Computed values

amorphous indium gallium zinc oxide with an atomic ratio of In:Ga:Zn = 1:3:6, Zn atom (bonded to 4 O at 1.92 to 2.04 Å), melt-quench model no. 5, without defects
functional: LAK on r2SCAN geometries
remark: such values missed their lab check; a learned potential made the glass
zinc-67 quadrupolar coupling C_Q: 22.1 MHz

amorphous indium zinc oxide with an atomic In:Zn ratio of 1:5, Zn atom (bonded to 4 O and 1 H; to 4 O without the defect; 2.16 Å from the defect) at interstitial H (charge -1; as H on metal; nearest metals Zn at 1.6 Å, Zn at 1.8 Å, Zn at 2.2 Å, Zn at 3.3 Å and Zn at 3.3 Å)
functional: r²SCAN
remark: such values missed their lab check; a learned potential made the glass; usually not the lowest form at this charge; includes a lasting rearrangement of the glass
zinc-67 quadrupolar coupling C_Q: 23.5 MHz
quadrupolar asymmetry: 0.83

amorphous gallium zinc oxide with an atomic Ga:Zn ratio of 1:5, Zn atom (bonded to 3 O; 3.77 Å from the defect) at an O vacancy (charge +2; the missing O was bonded to 4 Zn; nearest metals Zn at 2.1 Å, Zn at 2.4 Å, Zn at 2.6 Å, Zn at 3.0 Å and Ga at 3.2 Å)
functional: HSE06 on r2SCAN geometries
remark: such values missed their lab check; a learned potential made the glass; includes a lasting rearrangement of the glass
zinc-67 quadrupolar coupling C_Q: 54.7 MHz

amorphous gallium zinc oxide with an atomic Ga:Zn ratio of 1:2, Zn atom (bonded to 4 O at 1.91 to 2.08 Å), melt-quench model no. 5, without defects
functional: r2SCAN with semicore states
remark: such values missed their lab check; a learned potential made the glass
zinc-67 quadrupolar coupling C_Q: 21.6 MHz